Calculated properties

Y3Ni4P4 [Immm] was studied in r2SCAN, where its compression modulus equals 142 GPa.